* NaCuSe in P63/mmc: vdW-DF3-opt2 calculated Eg 0.00 eV
* TiPdAl in P63/mmc: optB88-vdW calculated Eg 0.00 eV
* Li4YSc3Te8 in C2/m: optB88-vdW calculated Eg 0.62 eV
* Ga3Al5N7P in P3m1, +1.5% shear strain between [1-100] and [0001]: HSE06 calculated Eg 0.00 eV
* AuAg in Pm-3m: HSE03 calculated Eg 0.00 eV
* PbSnS2 in P21/m: r2SCAN+rVV10 calculated Eg 0.85 eV; vs experiment: PbSnS2 (Pnma): optical gap = 1.05 eV
* FeCo2Ni in I-4m2: HISS calculated Eg 0.00 eV
* UIr2 in Fd-3m: WC calculated Eg 0.00 eV; vs experiment: band gap = 0 eV (a metal, no gap)
* NbMoTi4Si2C8 in Pm: mBEEF calculated Eg 0.00 eV
* NaLaAg2Cl6 in R3, at 6 GPa: PBEsol (remark: doubtful: it relaxed to a cell whose proportions differ from the given one's by over 8%) calculated Eg 2.45 eV
* Fe2Ga2Se5 in P-3m1, on the lattice of Fe2Ga2S5: BEEF-vdW calculated Eg 0.00 eV
* ordered CdW0.5Mo0.5N2 in P-6m2, on the lattice of Zn2WMoN4: PBEsol calculated Eg 0.18 eV